First-principles data

Al2AsSb (R3m), +2.4% biaxial strain in the (10-10) plane, other dimensions held | PBE (remark: doubtful: the gap is so narrow that the bands may be crossed or inverted) | theoretical direct band gap: 0.094 eV
ZrSi2N4 (P21/m) | HSE06@PBE | theoretical direct band gap: 3.317 eV